crystal; symmetry; system; functional; lowest optical phonon frequency at Γ (imaginary shown as negative) [cm^-1]
HfZrS4; P2/m; -1% uniaxial strain along [010]; r2SCAN+D3(BJ); 21.41
Cu2Sb-type MnAlGe; P4/nmm; at 5 GPa; PET-OMat-S (machine-learned potential); 125.2
Cd1 S2 Se2 Zn3; No. 38; -; DFT-PBEsol; 40.64
Se1 Si2 Te1 Zr2; No. 99; +1% biaxial strain parallel to (110); PET-OMAD-S (machine-learned potential); 88.87